Calculated properties

| crystal | system | functional | remark | result |
|---|---|---|---|---|
| bare (110) face of NiAl | O atom (bonded to C; O-C 1.14 Å; one of 2 alike) of intact adsorbed Ni(CO)4, coverage 1.08 per nm² | r2SCAN ΔSCF on r2SCAN+rVV10 geometries | its lab check passed, but had no case like this; partly dissociated, with a bond stretched by over 18%; at best metastable, as a reacted form is lower | O 1s XPS peak position on a Fermi-referenced binding-energy scale calibrated with one measured line 533.10 eV |
| amorphous Al$_{2}$O$_{3}$ with 7.2 OH groups/nm² | surface O atom (bonded to 3 Al; accepting an H bond from O; 2.9 Å below the adsorbate-free surface's top heavy atom) beside intact adsorbed InMe3, coverage 0.90 per nm² | PBEsol ΔSCF on r2SCAN+rVV10 geometries | its lab check passed, but had no case like this; one small patch, and a learned potential made the glass; the surface is metastable, as it has a lower form; at best metastable, as a reacted form is lower; a bond of the surface opens | BE(O 1s) relative to E$_{vac}$ of the surface prior to adsorption (single-line experimental calibration) 536.10 eV; binding energy offset of the oxygen 1s photoemission peak from the substrate's own peak 0.05 eV |